Simulation summary

Mg12CSe11 (P1), close pair
functional: r²SCAN
minimum C–C separation: 4.064 Å